Calculated properties

* column-ordered B-substituted AlN (8.33% of cations, whole columns along c) in the layered hexagonal structure with the buckling fixed at zero, stress-free, Al44B4N48 cell: HSE06 on r2SCAN+rVV10 geometries (remark: not checked against measurements) energy relative to the wurtzite phase 321.3 meV per formula unit